First-principles data

At the r2SCAN+rVV10 level, the cesium magnesium sulfide Cs2MgS3 (space group No. 2) (no spin) shows a calculated minimum direct band gap of 2.75 eV. According to HSE06+D3, CdInLiS4Zn (space group No. 10) has a calculated minimum direct band gap of 2.58 eV, a calculated band gap with SOC of 2.57 eV, a theoretical density of 4.10 g/cm^3 and a formation energy with respect to competing phases of 89 meV per atom. At the HSE06 level, Ra2Ba2O(O2)3 (space group Pmma) shows a calculated minimum direct band gap of 4.01 eV. At the HSE06 level, K2O3Te (space group No. 147) shows a calculated minimum direct band gap of 4.98 eV.